First-principles data

[r2SCAN] Sn4Zn (space group Ccce), (001) surface plane, film 9.8 angstroms in thickness: surface formation energy = 0.36 J m-2
[vdW-DF-C09] Hf5MoRu4 (space group P4/mmm), (101) surface, 12.6 Å film (remark: doubtful: it includes the strain energy of another functional's geometry): surface formation energy = 3.31 J m-2
[HSEsol] YAuCuSi2 (space group I-4m2), (100) surface, 6.1 Å film (remark: doubtful: it includes the strain energy of another functional's geometry): surface formation energy = 1.70 J m-2
[PET-OMAD-S (machine-learned potential)] AlCu (space group P21/m), (010) surface plane, film 10.0 angstroms in thickness (remark: doubtful): surface formation energy = 1.39 J m-2
[PBEsol] Ir5Pt (space group Cmmm), (010) surface, 5.8 Å film: surface formation energy = 3.43 J m-2
[LDA] AsB4PSb2 (space group R3m), (11-20) surface plane, film 5.2 angstroms in thickness (remark: doubtful: it includes the strain energy of another functional's geometry): surface formation energy = 1.51 J m-2
[PBEsol] Au3Zr (space group Pmmn), (100) surface plane, film 7.2 angstroms in thickness: surface formation energy = 1.51 J m-2
[PBEsol] tetragonal FeMoO6Sr2 (space group I4/m), (100) surface plane, film 11.0 angstroms in thickness: surface formation energy = 1.05 J m-2
[r2SCAN] δ′-Ti2N (space group I41/amd), (101) surface, 3.7 Å film: surface formation energy = 2.58 J m-2
[PBEsol] FeN4 (space group P-1), (110) surface plane, film 5.3 angstroms in thickness: surface formation energy = 1.96 J m-2
[PBEsol] SrNi2Ge2 (space group I4/mmm), (101) surface, 15.3 Å film: surface formation energy = 1.16 J m-2
[r2SCAN] AsRhTe (space group Pca21), (010) surface plane, film 12.3 angstroms in thickness: surface formation energy = 0.74 J m-2
[LDA] AgCu2Mg3 (space group P4/mmm), (110) surface plane, film 8.8 angstroms in thickness (remark: doubtful: it includes the strain energy of another functional's geometry): surface formation energy = 1.08 J m-2
[PBEsol] Nb5Ru6Pd (space group Immm), (001) surface, 19.1 Å film: surface formation energy = 2.71 J m-2
[HSE06] Cd2HgS2Te (space group I-4m2), (100) surface plane, film 4.3 angstroms in thickness: surface formation energy = 0.20 J m-2
[r2SCAN+D3(BJ)-ATM] Al2AsGaSb2 (space group I-4m2), (100) surface plane, film 4.2 angstroms in thickness: surface formation energy = 0.64 J m-2
[r2SCAN] VPdS2 (space group P-6m2), (11-20) surface, 4.6 Å film: surface formation energy = 1.10 J m-2
[vdW-DF3-opt1] BaCaSb (space group P4/nmm), (100) surface plane, film 4.9 angstroms in thickness: surface formation energy = 0.49 J m-2
[HISS+SOC] In3Pt2Y2 (space group C2/m), (100) surface plane, film 9.5 angstroms in thickness (remark: doubtful: it includes the strain energy of another functional's geometry): surface formation energy = 1.25 J m-2
[PET-OMat-S (machine-learned potential)] CaLaCo4As4 (space group P4/mmm), (101) surface, 7.4 Å film: surface formation energy = 0.87 J m-2
[LDA] Ti3SiO (space group Cmcm), (110) surface, 6.0 Å film (remark: doubtful: it includes the strain energy of another functional's geometry): surface formation energy = 2.53 J m-2
[HSE12s] CoNb2Si2 (space group C2/m), (010) surface plane, film 3.7 angstroms in thickness (remark: doubtful: it includes the strain energy of another functional's geometry): surface formation energy = 2.83 J m-2
[r2SCAN] MgS2TeZn2 (space group Imm2), (100) surface plane, film 8.0 angstroms in thickness: surface formation energy = 0.35 J m-2
[HSE06] Nb2WMo3 (space group Cmmm), (010) surface, 20.2 Å film (remark: doubtful: it includes the strain energy of another functional's geometry): surface formation energy = 3.15 J m-2
[MEAM (force field)] Ni2W (space group P6/mmm), (10-10) surface plane, film 14.0 angstroms in thickness: surface formation energy = 6.76 J m-2
[r2SCAN] AlBiTe3 (space group P21/m), (010) surface plane, film 4.1 angstroms in thickness (remark: doubtful: it includes the strain energy of another functional's geometry): surface formation energy = 0.16 J m-2
[r2SCAN+SOC] PdRuSc2 (space group P4/mmm), (110) surface plane, film 9.1 angstroms in thickness: surface formation energy = 1.85 J m-2
[PET-OMat-S (machine-learned potential)] Al3CoCu2Hf2Zr (space group Amm2), (010) surface plane, film 5.6 angstroms in thickness: surface formation energy = 1.87 J m-2
[r2SCAN] Rh2SiTi (space group I4/mmm), (100) surface plane, film 5.9 angstroms in thickness: surface formation energy = 2.31 J m-2
[HISS+SOC] HfMoNiTi (space group P4mm), (110) surface plane, film 11.2 angstroms in thickness (remark: doubtful: it includes the strain energy of another functional's geometry): surface formation energy = 2.28 J m-2
[r2SCAN+SOC] Ru3PtAl4 (space group R-3m), (11-20) surface, 4.2 Å film (remark: doubtful: it includes the strain energy of another functional's geometry): surface formation energy = 2.52 J m-2
[HSEsol] CoHf2Sn (space group P21/m), (100) surface plane, film 5.4 angstroms in thickness (remark: doubtful: it includes the strain energy of another functional's geometry): surface formation energy = 1.54 J m-2